Calculated properties

formula, symmetry, measured, functional, result
monoclinic K4B10O15(OH)4, No. 15, -, r2SCAN meta-GGA, valence-band separation E_v1 − E_v2 0.00 eV
tetragonal XeF2, No. 139, "density = 4.32 g/cm³ (body-centred tetragonal, 298 K), formation enthalpy = -163 kJ/mol (solid, 298 K)", r2SCAN+rVV10, E_hull 0.0 meV atom⁻¹; energy of cohesion 1.29 eV per atom; D_calc 4.65 g/cc; formation energy with SOC -0.719 eV per atom
monoclinic Ca4PtGa, No. 15, -, r2SCAN meta-GGA, average Ca Bader charge 1.24 e; average Pt Bader charge -2.24 e; average Ga Bader charge -2.70 e
monoclinic C3S2Cl4, No. 14, -, r2SCAN+rVV10, valence-band separation E_v1 − E_v2 0.00 eV
tetragonal Y2Rh5Zn2Sb, No. 127, -, r2SCAN meta-GGA, density of states at the Fermi level 0.43 per eV per atom
PaIrAl, P-62m, -, r2SCAN meta-GGA, unscreened intraband plasma energy 2.34 eV; minimum unscreened plasma energy over polarizations 1.92 eV; lowest plasmon excitation energy 16.50 eV; α_s (opaque sample) 47 %; daylight transmission at 10 nm thickness 23 %; width of the hyperbolic region 0.00 eV
hexagonal La10Sn3As3, No. 189, -, r2SCAN meta-GGA, net spin moment 0.06 Bohr magnetons per atom
PtAs2, Pnnm, -, r2SCAN meta-GGA, "resistivity × MFP, worst axis 73.5 ×10⁻¹⁶ Ω m²"
CoNiAs4, P2/m, -, r2SCAN meta-GGA, EFG V_zz (Co) -2.19 ×10²¹ V/m²; Co-site field-gradient asymmetry parameter 0.64; Co quadrupolar coupling magnitude 22.2 MHz; position of the highest-frequency peak in the cobalt NQR spectrum 4.55 MHz; EFG V_zz (Ni) -2.66 ×10²¹ V/m²; Ni-site field-gradient asymmetry parameter 0.05
orthorhombic CuOsF7, No. 74, -, r2SCAN+U, 3d orbital population per Cu atom (occupied states) 9.1; VBM-referenced center of mass of the occupied Cu 3d partial DOS -3.75 eV; 5d orbital population per Os atom (occupied states) 5.0; VBM-referenced center of mass of the occupied Os 5d partial DOS -4.37 eV; 2p orbital population per F atom (occupied states) 5.5; VBM-referenced center of mass of the occupied F 2p partial DOS -4.09 eV
monoclinic Sr2W3O10, No. 12, -, r2SCAN+U shifted to the HSE06 gap, "real part of the refractive index at 589 nm with the electric field 7° off the a axis 2.20; n (λ = 589 nm, E nearly ⊥ ab) 2.36; index of refraction at 589 nm along a principal axis tilted 7° from b 2.47"
orthorhombic LiPbClF2, No. 63, -, r2SCAN meta-GGA, 6s orbital population per Pb atom (occupied states) 1.9; VBM-referenced center of mass of the occupied Pb 6s partial DOS -4.98 eV; 6p orbital population per Pb atom (occupied states) 0.8; VBM-referenced center of mass of the occupied Pb 6p partial DOS -2.89 eV; 3p orbital population per Cl atom (occupied states) 5.5; VBM-referenced center of mass of the occupied Cl 3p partial DOS -1.10 eV
tetragonal GdRu2Si2, No. 139, -, r2SCAN meta-GGA, "resistivity × MFP, worst axis 16.5 ×10⁻¹⁶ Ω m²; current spin polarisation P 20 %"
tetragonal SmOs2Si2, No. 139, -, r2SCAN meta-GGA, average Bader volume per Sm atom 17.1 Å^3; average Bader volume per Os atom 21.6 Å^3; average Bader volume per Si atom 12.5 Å^3
tetragonal Rh5PdAl4, No. 123, -, r2SCAN meta-GGA, unscreened intraband plasma energy 4.11 eV; minimum unscreened plasma energy over polarizations 2.29 eV; lowest plasmon excitation energy 19.31 eV; LSPR quality factor −ε′/ε″ (λ = 633 nm) 0.30; α_s (opaque sample) 40 %; daylight transmission at 10 nm thickness 27 %
Rb3K2InBr6, C2/m, -, r2SCAN+rVV10, EFG V_zz (K) 0.31 ×10²¹ V/m²; K-site field-gradient asymmetry parameter 0.08; K quadrupolar coupling magnitude 0.449 MHz; position of the highest-frequency peak in the potassium NQR spectrum 0.225 MHz; EFG V_zz (In) 0.52 ×10²¹ V/m²; In-site field-gradient asymmetry parameter 0.53